At the r2SCAN level, Sr₂PdAl (R3m) shows an E_form of -0.5 eV/atom.
According to HSE06, Ti₂VNi (P4/mmm) has a min. optical phonon freq. at Γ (imag. as negative) of 164.1 1/cm.
At the PBEsol level, Co2CuAl3 (Cmmm) shows an atomic volume of 12 A^3/atom.
According to PBEsol, TiIrRhAl₆ (P4mm) has a bulk elastic modulus of 118 GPa.